Simulation summary

r²SCAN+rVV10 gives a surface In atom (bonded to 3 As, and to I of the adsorbate; 0.3 Å below the adsorbate-free surface's top heavy atom) beside reacted SiH2I2 (split into H2ISi (on As) and I (on In)) on clean (110) surface of In₀.₅Ga₀.₅As (adsorbed at a surface density of 0.69 × 10¹⁴ per cm²) (remark: the alloy is an ordered stand-in; other products may be lower) a shortest bond length In-As of 2.60 Å, a longest bond length In-As of 2.75 Å and a bond length In-I (to the adsorbate) of 2.73 Å.